{"compound": "CuHg₂BSe₄", "space_group": "I-4, no. 82", "system": "Hg interstitial (Hgᵢ)", "method": "a hydrogen-like model (on r2SCAN's band mass)", "remark": "a hydrogen-like estimate", "HSE06 donor ionization energy [eV]": 0.00, "HSE06 trap depth of the deepest defect level, relative to the nearest band edge [eV]": 0.01}
{"compound": "Mg2SnSiP4", "space_group": "I-4", "method": "r²SCAN", "shear modulus [GPa]": 33, "E [GPa]": 87}
{"compound": "K₂HgO₂", "space_group": "I4/mmm, no. 139", "method": "r2SCAN+rVV10", "mass density [g/cm3]": 5.00, "energy relative to competing phases [meV/atom]": -220, "energy of cohesion [eV per atom]": 2.88}
{"compound": "Bi3Te2Se", "space_group": "P-3m1", "system": "neutral Bi vacancy, Bi-rich", "method": "r2SCAN+rVV10", "formation enthalpy [eV]": 1.3}
{"compound": "Ag₂HfF₆", "space_group": "P-62m, no. 189", "method": "r²SCAN", "computed Eg [eV]": 3.0}
{"compound": "CsKSnS₃", "space_group": "C2/m, no. 12", "method": "r²SCAN", "mean atomic volume [Å^3/atom]": 34}
{"compound": "CoPt4", "space_group": "I4/mmm", "method": "r²SCAN", "maximum local magnetic moment [Bohr magnetons]": 2.27, "saturation magnetic polarisation Js [T]": 0.54, "unsigned degree of spin polarisation at EF [%]": 38, "energy change from FM to the most stable non-FM ordering [meV per magnetic atom]": 7}
{"compound": "NaGaSe₂ (010)", "space_group": "Pna2₁, no. 33", "method": "HSE06, as a correction to r2SCAN", "electron affinity χ calculated with HSE06 [eV]": 3.20, "ionization energy of the lowest-energy surface (HSE06) [eV]": 6.12}
{"compound": "ZnTiNb2O8", "space_group": "Cm", "method": "the study of doping limits (r2SCAN, against HSE06's band edges)", "p-type Fermi level limit above Ev [eV]": 2.19}
{"compound": "BiCuTe₂ (0001)", "space_group": "P3m1, no. 156", "method": "r2SCAN+rVV10", "surface energy γ [J m⁻²]": 0.3}
{"compound": "Gd₂PdAl₃ (11-22)", "space_group": "P6₃/mmc, no. 194", "method": "r²SCAN", "surface energy γ [J m⁻²]": 1.3}
{"compound": "Fe₂Co₃", "space_group": "I4/mmm, no. 139", "method": "r²SCAN", "E_form [eV per atom]": -0.2}
{"compound": "Ti₃GeN₂ (10-10)", "space_group": "P6₃/mmc, no. 194", "method": "GGA-PBEsol", "surface energy γ [J m⁻²]": 1.7}
{"compound": "Na₃InS₃ (010)", "space_group": "C2/c, no. 15", "method": "r²SCAN", "E_vac − E_VBM [eV]": 4.8}
{"compound": "Pd₂Ag₂Al", "space_group": "I4/mmm, no. 139", "method": "GGA-PBEsol", "computed Eg [eV]": 0.0}
{"compound": "Ni₆MnO₈ (100)", "space_group": "Cmmm, no. 65", "method": "r2SCAN+U", "surface energy γ [J m⁻²]": 1.1}